A pair made of a substitutional aluminum impurity at the silicon site and hydrogen at an interstitial site in alpha-quartz SiO2 (charge +1, spin 1/2, about C1 symmetry, nucleus: H with 1 O at 0.98 Å, part of the defect, 3.33 Å from the atom with the most spin) was studied in hybrid DFT (HSE06) (remark: HSE06, which gave the structure, may spread the hole too far), where its weakest principal component of the ¹H hyperfine interaction equals -0.76 MHz, its median-magnitude eigenvalue of A(¹H) equals -2.02 MHz and its largest-magnitude principal value of the ¹H hyperfine tensor equals 2.97 MHz. Within hybrid DFT (HSE06), a pair made of an oxygen-site vacancy and hydrogen at an interstitial site in α-Al2O3 (charge 0, spin 1/2, about C1 symmetry, nucleus: H with 2 Al at 1.65 to 1.81 Å, part of the defect, 2.26 Å from the atom with the most spin) (remark: this charge is never the stable one) is found to have a weakest principal component of the ¹H hyperfine interaction of 28.2 MHz, a median-magnitude eigenvalue of A(¹H) of 30.5 MHz and a largest-magnitude principal value of the ¹H hyperfine tensor of 91.1 MHz. Within hybrid DFT (HSE06), a pair made of a nitrogen-on-oxygen antisite and hydrogen at an interstitial site in sinoite (Si2N2O) (charge +1, spin 1/2, about Cs symmetry, nucleus: H with 1 N at 1.03 Å, part of the defect, 1.03 Å from the atom with the most spin) is found to have a weakest principal component of the ¹H hyperfine interaction of 1.48 MHz, a median-magnitude eigenvalue of A(¹H) of -49.0 MHz and a largest-magnitude principal value of the ¹H hyperfine tensor of -78.0 MHz. Interstitial H next to interstitial O in zinc-blende SiGe (space group F-43m) (an ordered alloy, charge 0, spin 1/2, about Cs symmetry, nucleus: H with 1 Si at 1.52 Å, part of the defect, 4.59 Å from the atom with the most spin) was studied in hybrid DFT (HSE06) (remark: this charge is never the stable one), where its weakest principal component of the ¹H hyperfine interaction equals -0.31 MHz, its median-magnitude eigenvalue of A(¹H) equals 0.79 MHz and its largest-magnitude principal value of the ¹H hyperfine tensor equals 2.11 MHz.